Simulation summary

Compound & Space group & System & Method & Remark & Result \\
\hline
ordered Hf0.5Zr0.5O2 & Pc, monoclinic & oxygen divacancy, Hf2Zr2-coordinated O site (⟨d⟩ 2.19 Å) and Hf2Zr2-coordinated O site (⟨d⟩ 2.19 Å), net magnetization 1 μB at charge -1, 0 μB at charge -2, charge -2 in a metastable form & HSE06 & one charge is never the lowest (negative U); the host also self-traps holes; such values missed their lab check & emission width at 0 K (hole capture at charge -2) 0.43 eV \\
4H-SiC & - & F dopant on a C site complexed with an interstitial F atom, C(k) site, total magnetization 0 μ_B (q = +2) and 1 μ_B (q = +1) & r2SCAN & such values missed their lab check & emission width at 0 K (electron capture at charge +2) 0.28 eV; emission width at 0 K (hole capture at charge +1) 0.29 eV \\
c-In2O3 & - & N dopant on an O site, spin magnetic moments of 1 and 0 μB in charge states +2 and +1, respectively & HISS & one charge is never the lowest (negative U); the host also self-traps holes; such values missed their lab check & emission width at 0 K (hole capture at charge +1) 0.51 eV \\
AlN & - & Mo dopant on an Al site, net spin moment: 3 μB for charge 0, 4 μB for charge -1, metastable defect configuration for charge 0 & HSE06 & such values missed their lab check & emission width at 0 K (hole capture at charge -1) 0.49 eV \\